Computed values

- Li3Sb [Fm-3m], +3.6% shear strain between [110] and [001]: DFT (PBEsol) energy relative to the unstrained cell 3.478 meV/atom, shear stress 1.813 GPa
- La-Au-Zn compound La4Au3Zn [P4/mmm], at 8 GPa: MS-PBEl density of states within about 0.2 eV of the Fermi level 0.801 states/eV per atom
- Mg3ZnSTe3 [R3m]: DFT (PBEsol) energy of formation -0.81 eV per atom
- Cs-K-Au-Bi compound CsK3Au2Bi2 [Pm]: DFT (r2SCAN) volume 37.9 Å³ per atom